Computed values

| formula | case | functional | remark | infrared band strength per cell for out-of-plane polarisation [km/mol] |
|---|---|---|---|---|
| β-Si3N4(0001) with 6.0 NH2 and 6.0 NH per nm² | band of the torsion of NH2 bonded to N (mixed with the skeletal bend at Mo bonded to four F and two N; one mode per cell) at the reacting site after the step N-MoF5* + N2H4 → N-MoF4(NHNH2)* + HF (earlier: MoF6 binds at N-H and loses F as HF; one surface proton had also moved), 1.5 nm² cell | DFT-PBEsol | not checked against measurements; the product may have lower forms; less sure, as it couples to atoms that were held | 0.5 |
| hydroxyl-terminated α-Al2O3(0001) (15.3 μ-OH/nm²) | band of the O-C stretch of CH3 bonded to O (the lower in wavenumber of 2 such; 2 modes per cell) at the reacting site after the step O-H* + Hf(OMe)4 → O-Hf(OMe)3* + MeOH, 1.4 nm² supercell | r²SCAN+rVV10 | not checked against measurements; the product may have lower forms | 68 |
| SiO2 (amorphous, surface OH: 4.1 nm⁻²) | band of the bend of OH bonded to Si (mixed with the Si-O stretch of OH bonded to Si; motion of the slab's own bonds; the 2nd highest in wavenumber of 4 such; one mode per cell) at the reacting site before the step O-H* + SiMe2(NMe2)2 → O-SiMe(NMe2)2* + CH4, 1.5 nm² supercell | DFT-PBEsol | not checked against measurements; one small patch, and a learned potential made the glass | 0.0 |
| (2×1) Si(001) with Cl termination everywhere else | band of the bend of SiH bonded to three Si (2 modes per cell) at the reacting site after the step H2Se(g) → SeH* + H* (at the two atoms of one dimer (bare Si and bare Si)), 2.4 nm² supercell | DFT-PBEsol | not checked against measurements; the product may have lower forms | 0.0 |